[hybrid DFT (HSE06)] diamond-cubic Ge (Fd-3m), interstitial Fe, charge +1, 3 unpaired electrons (remark: rough, as its electronic state depends on the k-points): shortest Fe–Ge distance around Fe (×2) = 2.52 Å, 3rd to 4th shortest Fe–Ge interatomic distance = 2.56 Å, distance between Fe and its 5th closest Ge neighbour = 2.68 Å, iron–germanium separation for the 6th to 9th closest neighbouring germanium atoms = 2.88 Å, distance between Fe and its 10th closest Ge neighbour = 3.00 Å